Crystal; Space group; Case; Functional; Remark; Energy of substitution [eV]
BaSb; P6̄2m, No. 189; La dopant on a Ba site (site 2 of 2), 1 out of 18; HSE; doubtful: it includes the strain energy of another functional's geometry; 0.11
Sr2SnO4; P42/ncm; P substituting for O (site 2 of 3), 1 in 16; HSE; doubtful: it includes the strain energy of another functional's geometry; 7.25
PdSe₂; Pa3̄, No. 205; Na dopant on a Pd site, 1 out of 8; HSE; -; -0.92
B2 VRu; Pm3̄m, No. 221; Re dopant on a vanadium site, 1 out of 16; r2SCAN+D3(BJ)-ATM; -; 0.95
CuSeO4; C2/c; Te substituting for Se, 1 in 6; N12; doubtful: it includes the strain energy of another functional's geometry; -0.32
CdI2-type SiS₂; -; Li dopant on a Si site, 1 out of 9; vdW-DF2; -; 1.19
Sc₂NbSi₂; P4/mbm, No. 127; Zr dopant on a Sc site, 1 out of 12; PET-OMat-S (machine-learned potential); -; -0.51
Mo₂PtC; P3̄m1, No. 164; S dopant on a C site, 1 out of 9; GGA-PBEsol; -; 1.83
TiTa₄NbC₆; Pmm2, No. 25; Mn dopant on a Nb site, 1 out of 4; r²SCAN; -; 2.11
SrAu₂In; R3̄m, No. 166; Pb dopant on an In site, 1 out of 8; WC; doubtful: it includes the strain energy of another functional's geometry; 0.53
BaYIn₂; P4/mmm, No. 123; Sr dopant on a Ba site, 1 out of 8; PET-OMat-S (machine-learned potential); -; 0.02
Al₃B₂P₄As; Cm, No. 8; In dopant on an Al site (next to 1 As and 3 P), 1 out of 21; TM; doubtful: it includes the strain energy of another functional's geometry; 0.99